- extra H atom at an interstitial site near the amorphous Al$_{2}$O$_{3}$/amorphous SiO$_{2}$ interface, d = 1.5 Å from interface 2 into a-SiO$_{2}$, bonding: 1 O (q = +1), 1 Al (q = -1): hybrid DFT (HSE06) (remark: one site in one model; a metastable level; the H stays a proton, with its electrons on the stack's own atoms; this method missed its lab check; includes rebonding) vertical level above valence band of amorphous Al2O3 (charge 0 to -1) 5.66 eV, relaxation energy after the vertical transition (charge 0 to -1) 2.95 eV, vertical level above valence band of amorphous Al2O3 (charge -1 to 0) 0.11 eV, relaxation energy after the vertical transition (charge -1 to 0) 2.60 eV, mass-weighted displacement ΔQ between the charge states (0/-1) 11.9 amu^½ Å